Calculated properties

* perovskite polymorph of KTaO3, film with -3% equibiaxial strain in the (001) plane, P4mm symmetry, axes apc ≤ bpc, monodomain, cell fully clamped, 0 K: DFT (PBEsol) (remark: the same calculation in r2SCAN+rVV10 missed its lab check; functionals give different space groups; r2SCAN+rVV10 missed a lab check of how strain shifts anatase's soft mode; the soft mode is very sensitive to the pseudopotentials) electric-field-induced polarisation at 1 MV/cm along the softer of the two film-normal directions 1.32 μC/cm², ESD (1 MV/cm, field normal to film, softer sense) 0.65 J/cm³
* rutile TiO2 supercell (8 formula units) with 1 Al and 1 Ta substituting for Ti atoms, most energetically favorable configuration examined, (001) film with +2% biaxial misfit strain, symmetry Cm, ideal rutile parent-cell axes a ≤ b, constant-strain monodomain response at 0 K: r2SCAN+rVV10 with PBEsol's Born charges and ε∞ (remark: this method missed its lab check; the cell is polar, so this may be a frozen ferroelectric's response; r2SCAN+rVV10 missed a lab check of how strain shifts anatase's soft mode; undoped rutile TiO2 comes out much too soft) electric-field-induced polarisation at 1 MV/cm along the softer of the two film-normal directions 8.38 μC/cm², ESD (1 MV/cm, field normal to film, softer sense) 4.20 J/cm³